compound & symmetry & case & method & maximum first-shell H–neighbour separation r$_{max}$ [Å] & ε$_{⊥}$ (normal to the (001) plane) [%] \\
\hline
potassium hydrosulfide (KHS) & P2$_{1}$/m, #11 & +2.4% biaxial strain in the (001) plane & r²SCAN & 1.345 & -0.776 \\